DFT results

crystal & space group & theory & formation energy [eV per atom] \\
\hline
Y₄Ga₂N & I4/mmm, tetragonal & r²SCAN & -0.94 \\
LaGd3 & P63/mmc & r2SCAN+rVV10 & 0.01 \\